Calculated properties

Q: What does HSE give for interstitial O near the interface of SiO2 on Si(001) under 1.5% biaxial compression (6.0 Å into the amorphous SiO2 from interface 1, bonded to 2 Si at charge 0, bonded to 2 Si at charge -2, Fermi level at the VBM of Si, against O2 molecules) (remark: one site in one model; the defect moves or rebonds away from this site; not checked against measurements)?
A: The ΔEf, charge state 0 is 1.21 eV.

Q: What does r²SCAN ΔSCF give for the point defect P_O in InGaZnO4 in No. 10 (Ga and Zn ordered in rows, charge -1, on the O site with 1 Zn at 1.98 Å and 3 In at 2.15 to 2.17 Å, atom: In with 5 O at 2.09 to 2.32 Å and 1 P at 2.39 Å, 2.4 Å from the defect) (remark: such values missed their lab check, which had only other elements)?
A: The In 3d XPS chemical shift vs. the equivalent site in the defect-free crystal is -0.61 eV, the In 3d binding energy minus its site-averaged value in the defect-free lattice is -0.59 eV, the initial-state In 3d binding-energy shift with respect to the corresponding site in the pristine crystal is -0.30 eV and the final-state contribution to the In 3d core-level shift relative to the same site in the perfect crystal is -0.31 eV.

Q: What does r²SCAN give for an O atom (bonded to 3 Ga and 1 Zn; 2.14 Å from the defect) at an O vacancy holding two H (charge 0; as two H on metals; the missing O was bonded to 3 Ga; nearest metals Ga at 1.6 Å, Ga at 2.0 Å, Ga at 2.1 Å, Ga at 3.5 Å and Ga at 3.5 Å) in amorphous Ga-Zn oxide (Ga:Zn = 5:1) (remark: not checked against measurements; a learned potential made the glass; with the core hole its sign may differ)?
A: The O 1s binding energy shift without final-state effects, relative to the O average in the defect-free film is 0.23 eV and the O 1s binding energy shift without final-state effects, relative to the same atom in the absence of the defect is 0.34 eV.

Q: What does a mean-field microkinetic model on RPBE//rev-vdW-DF2 (worse than guessing on published processes) give for thermal ALD of Ni2Si on Ni-terminated δ-Ni2Si(100) (axes b < a < c) from Ni(tmeda)Cl2, then SiH4 (doses: 10 Pa for 2 s then 100 Pa for 10 s, with 5 s purges, tmeda: tetramethylethylenediamine) (remark: this model missed its lab check; growth from the precursor alone may be false; the model has no sink for the precursor's carbon, so any that stays limits growth; some by-products' volatility is assumed; the precursor may be bound too weakly, as this method favours another spin; saturation is unsure, as dense layers rebuild the surface; self-limited growth, off the film's composition; the amount may depend on the film's assumed reach)?
A: The net Ni growth per cycle at 100 °C is 17 atoms/nm², the net Si growth per cycle at 100 °C is 34 atoms/nm², the net Ni growth per cycle at 200 °C is 20 atoms/nm², the net Si growth per cycle at 200 °C is 40 atoms/nm², the net Ni growth per cycle at 300 °C is 20 atoms/nm² and the net Si growth per cycle at 300 °C is 40 atoms/nm².